PBEsol run on (101̄0) MgNa₂Sn surface (#194), d_slab = 8.7 Å finished: mean nearest-neighbour distance = 2.967 Å, film thickness measured between the outermost atomic centers = 7.442 Å, shortest interatomic contact = 2.781 Å
PBE run on (112̄0) wurtzite SZn surface, d_slab = 3.8 Å finished: mean nearest-neighbour distance = 2.264 Å, film thickness measured between the outermost atomic centers = 2.165 Å, shortest interatomic contact = 2.264 Å
PBE run on (0001) α-Ti surface (#194), d_slab = 16.2 Å finished: mean nearest-neighbour distance = 2.800 Å, film thickness measured between the outermost atomic centers = 13.75 Å, shortest interatomic contact = 2.750 Å
PBEsol run on (112̄0) CuPt-type As₂GaIn surface, d_slab = 8.3 Å finished: mean nearest-neighbour distance = 2.486 Å, film thickness measured between the outermost atomic centers = 7.067 Å, shortest interatomic contact = 2.432 Å
LDA run on (110) fluorite CdF₂ surface, d_slab = 11.2 Å finished: mean nearest-neighbour distance = 2.251 Å, film thickness measured between the outermost atomic centers = 9.435 Å, shortest interatomic contact = 2.213 Å
PBE run on (100) FeLiP surface (#129), d_slab = 7.4 Å (remark: doubtful) finished: mean nearest-neighbour distance = 2.314 Å, film thickness measured between the outermost atomic centers = 5.519 Å, shortest interatomic contact = 2.137 Å
PBE run on Zr2Pt2GeSi (R3m), (11-20) surface, 4.4 Å film finished: mean nearest-neighbour distance = 2.544 Å, film thickness measured between the outermost atomic centers = 2.327 Å, shortest interatomic contact = 2.499 Å
PBEsol run on (001) B20 AuBe surface, d_slab = 7.0 Å finished: mean nearest-neighbour distance = 2.365 Å, film thickness measured between the outermost atomic centers = 5.282 Å, shortest interatomic contact = 2.339 Å
rev-vdW-DF2 run on CdCl2-type Cl₂Co, free-standing 2D crystal, 4 layers thick finished: mean nearest-neighbour distance = 2.415 Å, thickness between the outermost atoms = 19.97 Å, average interlayer spacing = 5.760 Å
PBEsol run on (100) Al₃AsP₂ surface (#44), d_slab = 3.9 Å finished: mean nearest-neighbour distance = 2.319 Å, film thickness measured between the outermost atomic centers = 2.634 Å, shortest interatomic contact = 2.296 Å
PBE run on (001) CrB-type SiSr surface, d_slab = 10.1 Å finished: mean nearest-neighbour distance = 2.833 Å, film thickness measured between the outermost atomic centers = 8.670 Å, shortest interatomic contact = 2.394 Å
PBE run on (010) TaW surface (#65), d_slab = 9.2 Å finished: mean nearest-neighbour distance = 2.744 Å, film thickness measured between the outermost atomic centers = 6.956 Å, shortest interatomic contact = 2.690 Å
PBE run on (111) GaLa₃ surface (#221), d_slab = 11.4 Å finished: mean nearest-neighbour distance = 3.260 Å, film thickness measured between the outermost atomic centers = 8.572 Å, shortest interatomic contact = 3.230 Å
PBEsol run on LaNi2SiGe (I4mm), (110) surface, 6.2 Å film finished: mean nearest-neighbour distance = 2.413 Å, film thickness measured between the outermost atomic centers = 4.261 Å, shortest interatomic contact = 2.190 Å
PBEsol run on (100) Al₂Cl₃Ga₂P₃ surface (#5), d_slab = 5.1 Å finished: mean nearest-neighbour distance = 2.351 Å, film thickness measured between the outermost atomic centers = 3.343 Å, shortest interatomic contact = 2.293 Å
PBEsol run on (100) LiPS₄Zn surface (#82), d_slab = 5.7 Å finished: mean nearest-neighbour distance = 2.110 Å, film thickness measured between the outermost atomic centers = 5.512 Å, shortest interatomic contact = 1.969 Å
PBEsol run on (101̄0) CSi surface (#194), d_slab = 7.4 Å finished: mean nearest-neighbour distance = 1.980 Å, film thickness measured between the outermost atomic centers = 6.356 Å, shortest interatomic contact = 1.954 Å
PBE run on Nb2V2CN3 (Cm), (010) surface, 6.1 Å film finished: mean nearest-neighbour distance = 1.973 Å, film thickness measured between the outermost atomic centers = 4.763 Å, shortest interatomic contact = 1.895 Å
PBE run on BiIn, thin (100)-oriented layer, thickness ~12 Å, P replacing the outermost Bi atoms finished: mean nearest-neighbour distance = 2.844 Å, thickness between the outermost atoms = 9.369 Å, dNN between a substituted site and the rest of the film = 2.638 Å
PBEsol run on ScInN2, (110) film, about 9 Å thick ({100} on the underlying cubic axes), with Y for the outermost Sc finished: mean nearest-neighbour distance = 2.249 Å, thickness between the outermost atoms = 7.047 Å, dNN between a substituted site and the rest of the film = 2.286 Å
PBE run on In4AlP5 (I-4), (100) surface, 4.6 Å film finished: mean nearest-neighbour distance = 2.462 Å, film thickness measured between the outermost atomic centers = 3.965 Å, shortest interatomic contact = 2.214 Å
PBEsol run on (110) HfN₃Ti₂ surface (#139), d_slab = 8.7 Å finished: mean nearest-neighbour distance = 2.055 Å, film thickness measured between the outermost atomic centers = 6.659 Å, shortest interatomic contact = 1.986 Å
PBE run on IrPdGe (P4/nmm), (100) surface, 5.8 Å film finished: mean nearest-neighbour distance = 2.483 Å, film thickness measured between the outermost atomic centers = 4.113 Å, shortest interatomic contact = 2.467 Å
PBEsol run on (101) BNi₂ surface (#140), d_slab = 8.0 Å finished: mean nearest-neighbour distance = 2.036 Å, film thickness measured between the outermost atomic centers = 6.744 Å, shortest interatomic contact = 1.992 Å